Calculated properties

(110) Ir1 Nb1 Ta2 surface (Fm-3m, cubic), 9.0 Å thick layer / r²SCAN / mean distance to the nearest neighbour 2.707 Å / distance between the film's outermost nuclei 6.933 Å / shortest distance between two atoms 2.637 Å
Cl1 F1 Ti1 (P6_3/mmc, hexagonal) / LDA / net moment 0.25 μB/atom